First-principles data

According to rev-vdW-DF2, Ti(CH3)Cl3* → TiCl3* + CH3* on silicon-terminated C54-TiSi2(111) with 10.3 preadsorbed Cl/nm² (1.36 nm² cell) (remark: the layer has a lower arrangement that the search missed; the surface itself rearranges; counts from the reactant's rearranged layer; may include a further rebuilding of the surface) has a length of the breaking Ti-C bond in the transition state of 3.07 Å, a transition-state imaginary-mode wavenumber with immobile slab atoms, sign dropped of 66 1/cm, a net charge on the adsorbate at the saddle point (Bader partitioning) of -0.50 e and a change in forward activation energy on including zero-point energy of 0.05 eV.